With AM05, we obtain for Zr<sub>5</sub>NbN<sub>6</sub> (#187) a ΔH<sub>f</sub> of -1.68 eV atom⁻¹.
With vdW-DF-cx, we obtain for BiSb<sub>3</sub>P<sub>4</sub>S<sub>4</sub> (#1) (remark: doubtful: it includes the strain energy of another functional's geometry) a ΔH<sub>f</sub> of -0.08 eV atom⁻¹.
Calculations on Rh<sub>2</sub>In<sub>2</sub>Sn (#164) (under biaxial strain of -3% in the (0001) plane) with SevenNet-l3i5 (machine-learned potential) (remark: without LO-TO splitting) yield a maximum zone-center phonon frequency (no LO-TO splitting) of 171 cm^-1.
With r2SCAN, we obtain for EuAg<sub>3</sub>Ga (#107) a softest optical mode frequency at q = 0 (negative if unstable) of 72.07 cm^-1.
With HSE12, we obtain for rock-salt SnAs (Fm-3m) a DOS near E<sub>F</sub> (about ±0.4 eV) of 0.259 states/eV per atom.
With rMS-RPBEl, we obtain for Ti<sub>2</sub>Au<sub>4</sub>Ni<sub>2</sub>B (#139) a net spin moment of 0.39 μB/atom.
With PBEsol+D3, we obtain for aluminum monotelluride (#166) (under biaxial strain of +0.75% in the (0001) plane) an E<sub>strain</sub> of 0.712 meV per atom and a mean in-plane stress σ<sub>∥</sub> (positive = tensile) of 0.598 GPa.
Calculations on Ga<sub>5</sub>P<sub>4</sub>Bi (#160) with HSE06 yield a calculated band-gap energy of 0.00 eV.
Calculations on Be2PbZnTe4 (P3m1) with LDA yield an average electron effective mass of 0.49 m0.
Calculations on ZrCuSi<sub>2</sub> (#129) with LDA yield a DOS near E<sub>F</sub> (about ±0.2 eV) of 0.411 states/eV per atom.
With HSE12, we obtain for Fr<sub>2</sub>RbBiH<sub>5</sub>F (#107) an average electron effective mass of 0.49 m0.
With PBEsol, we obtain for CsRbO (#216) an average electron effective mass of 0.33 m0.
Calculations on Mg4ZnO5 (R-3m) (+1.6% biaxial strain in the (0001) plane) with r2SCAN yield an E<sub>strain</sub> of 5.575 meV per atom and a mean in-plane stress σ<sub>∥</sub> (positive = tensile) of 6.106 GPa.
With PBEsol, we obtain for SrBe<sub>2</sub>As<sub>2</sub> (#139) a calculated band-gap energy of 0.54 eV.
Calculations on Ga<sub>2</sub>LuAlS<sub>6</sub> (#146) with r2SCAN yield a softest optical mode frequency at q = 0 (negative if unstable) of 57.25 cm^-1, a direction-averaged optical dielectric constant of 7.765 and a directionally averaged long-wavelength refractive index of 2.787.
Calculations on ZnInAsSe (#160) (under biaxial strain of -1% in the (0001) plane) with TM yield a calculated direct gap E<sub>g</sub>,dir of 0.365 eV.